First-principles data

When the (101) face of manganese aluminum silicide MnAlSi (space group I4mm) (Si-terminated, with Mn beneath, from the bulk band edges) is calculated with r2SCAN, the electron affinity is 4.13 eV.

We ran HSE06 on the (33-1) surface of ZnBe2Se3 (space group Cc) (ending in ZnBe2Se2 over Se, from the bulk band edges) and found that its electron affinity is 2.85 eV.

We ran r2SCAN+rVV10 on the (20-1) surface of PdSiS3 (space group C2/m) (ending in S over Pd, from the bulk band edges) and found that its electron affinity is 4.77 eV.

We ran HSE06 on the (010) face of Mg2OSe (space group Pmmn) (Mg2OSe-terminated, with Mg2OSe beneath, from the bulk band edges) and found that its electron affinity is 1.46 eV.

We ran HSE06 on the (10-11) surface of Cu3VTe3S (space group R3m) (ending in half a plane of Cu over 2 Te, from the bulk band edges) and found that its electron affinity is 3.32 eV.

When the (100) face of calcium tungsten oxide Ca2WO5 (space group C2) (O-terminated, with Ca beneath, from the bulk band edges) is calculated with r2SCAN, the electron affinity is 1.75 eV.

We ran HSE06 on the (001) surface of Cu2ZnSiSe2S2 (space group C2) (ending in half a plane of Zn over Se, from the bulk band edges) and found that its electron affinity is 3.70 eV.

We ran HSE06 on the (111) face of half-Heusler ScRhTe (Sc-terminated, with Rh beneath, from the bulk band edges) and found that its electron affinity is 2.47 eV.